compound & symmetry & case & method & remark & result \\
\hline
rhombohedral MgPt$_{3}$O$_{8}$ & R$\bar{3}$m, rhombohedral & two-dimensional crystal, 1 layer thick & r2SCAN+D3(BJ) & - & cleavage energy 0.44 J/m² \\
Ga4Al2BP7 & R3m & neutral Ga vacancy (site 3 of 4), 56-atom cell, from the pure elements & optB86b-vdW & doubtful: it includes the strain energy of another functional's geometry & formation energy 3.89 eV \\